When V7Rh in I4/mmm, tetragonal is calculated with OFR2, the DOS near EF (about ±0.2 eV) is 0.884 states/eV per atom.
When Hf2Pd3Au4 in C2/m, monoclinic is calculated with DFT (r2SCAN), the DOS near EF (about ±0.2 eV) is 0.298 states/eV per atom.
When Sr2AuHg3 in Imm2, orthorhombic (fixed Sr2AuZn3 cell) is calculated with MS-PBEl, the DOS near EF (about ±0.2 eV) is 0.546 states/eV per atom.
We ran hybrid DFT (HSE06) on Zr4SnC2Se in P-6m2, hexagonal (under biaxial strain of -2.25% in the (0001) plane, other dimensions fixed) and found that its DOS near EF (about ±0.2 eV) is 0.288 states/eV per atom, its strain-induced change in total energy is 19.52 meV atom⁻¹ and its direction-averaged in-plane stress σip (positive for tension) is -8.485 GPa.
When Ta2Nb3 in I4/mmm, tetragonal is calculated with HSEsol, the DOS near EF (about ±0.2 eV) is 1.124 states/eV per atom.
We ran DFT (r2SCAN) on ScHfAs in P4/nmm, tetragonal (fixed ScHfSb cell) and found that its DOS near EF (about ±0.2 eV) is 0.795 states/eV per atom, its Hill-averaged shear modulus GH is 38.92 GPa, its Young's modulus (Voigt–Reuss–Hill average) is 95.01 GPa, its c11 is 91.96 GPa, its c12 is 42.00 GPa and its c13 is 31.59 GPa.
We ran rSCAN on Zr2HgSn in P4/mmm and found that its DOS near EF (about ±0.2 eV) is 0.708 states/eV per atom and its mean Fermi speed is 4.236 10⁵ m/s.
When HfRhIn5 in P4/mmm, tetragonal (P = 0.5 GPa) is calculated with DFT-PBEsol, the DOS near EF (about ±0.2 eV) is 0.414 states/eV per atom.
When GeSnS2Te2 in P-3m1 is calculated with vdW-DF-C09, the DOS near EF (about ±0.2 eV) is 0.498 states/eV per atom.
We ran DFT (LDA) on eta-AuSn4 in Ccce, orthorhombic and found that its DOS near EF (about ±0.2 eV) is 0.430 states/eV per atom.
We ran DFT-PBEsol on Co3Si in P63/mmc, hexagonal (-1.5% [1-100] uniaxial strain) and found that its DOS near EF (about ±0.2 eV) is 1.103 states/eV per atom, its strain-induced change in total energy is 2.772 meV atom⁻¹ and its σ (uniaxial, tension positive) is -5.958 GPa.
We ran BEEF-vdW on La3BiSe2 in P-3m1, trigonal (+1.5% isotropic strain within the (0001) plane) and found that its DOS near EF (about ±0.2 eV) is 0.644 states/eV per atom, its strain-induced change in total energy is 3.124 meV atom⁻¹ and its direction-averaged in-plane stress σip (positive for tension) is 1.083 GPa.
When Au4Pd4Ge in I4/mmm, tetragonal is calculated with DFT (LDA), the DOS near EF (about ±0.2 eV) is 0.403 states/eV per atom.
We ran DFT (r2SCAN) on Ir3Ge in Fm-3m, cubic and found that its DOS near EF (about ±0.2 eV) is 1.304 states/eV per atom and its mean Fermi speed is 2.579 10⁵ m/s.
We ran DFT (LDA) on Sn4As3P in Pm-3m (remark: doubtful) and found that its DOS near EF (about ±0.2 eV) is 0.282 states/eV per atom.
When HfTi3Si4 in Pmmm, orthorhombic is calculated with DFT-PBEsol, the DOS near EF (about ±0.2 eV) is 0.563 states/eV per atom.
When FeSi in P21/c is calculated with DFT (r2SCAN), the DOS near EF (about ±0.2 eV) is 0.493 states/eV per atom, the spin polarization ratio near the Fermi energy is -80.42 % and the max. atomic spin moment ms is 1.119 μB.
We ran r²SCAN+SOC on AuIn in Pnma, orthorhombic (+3.6% axial strain along [100] at fixed cross-section) and found that its DOS near EF (about ±0.2 eV) is 0.313 states/eV per atom and its σ (uniaxial, tension positive) is 3.299 GPa.
We ran DFT-PBEsol on Re3Ge in Pm-3n, cubic and found that its DOS near EF (about ±0.2 eV) is 0.921 states/eV per atom.
We ran DFT (LDA) on La5CoSn in P4/mmm, tetragonal (-2.4% isotropic strain within the (001) plane) and found that its DOS near EF (about ±0.2 eV) is 1.163 states/eV per atom and its direction-averaged in-plane stress σip (positive for tension) is -1.992 GPa.
We ran DFT (LDA) on WPt2Co in Cmcm, orthorhombic and found that its DOS near EF (about ±0.2 eV) is 0.957 states/eV per atom, its spin polarization ratio near the Fermi energy is -17.98 % and its max. atomic spin moment ms is 0.242 μB.
When AgCu2Bi4 in R-3m, rhombohedral is calculated with DFT-PBEsol, the DOS near EF (about ±0.2 eV) is 0.442 states/eV per atom, the Hill-averaged shear modulus GH is 14.10 GPa, the Young's modulus (Voigt–Reuss–Hill average) is 39.77 GPa, the c11 is 93.55 GPa, the c12 is 63.41 GPa and the c13 is 66.18 GPa.
We ran DFT-PBEsol on layered perovskite Sr2MoO4 (sheared by +1.2% between the [110] and [001] axes) and found that its DOS near EF (about ±0.2 eV) is 0.359 states/eV per atom, its strain-induced change in total energy is 0.377 meV atom⁻¹ and its shear stress τ is 0.729 GPa.
We ran revTPSS on TiRhPdGa in F-43m, cubic and found that its DOS near EF (about ±0.2 eV) is 0.857 states/eV per atom and its mean Fermi speed is 2.733 10⁵ m/s.